First-principles data

* monoclinic ordered Pt3Si0.5Ge0.5 (Cm): PET-OMat-S (machine-learned potential) energy of mixing from Pt3Si and Pt3Ge in the C2/m structure 3.083 meV/atom